First-principles data

At the r2SCAN+rVV10 level, the 8-formula-unit perovskite SrZrO3 cell containing 1 Bi and 1 Na in place of Sr atoms (lowest arrangement found, stress-free, space group P1) (remark: not checked against measurements; functionals give different space groups) shows an effective coordination number of Bi of 5.2, a largest Bi displacement magnitude u_max from ideal positions of 0.42 Å, an average Na bond length of 2.550 Å, a length of the shortest bond to any sodium atom of 2.380 Å, an effective coordination number of Na of 4.9 and a largest Na displacement magnitude u_max from ideal positions of 0.14 Å.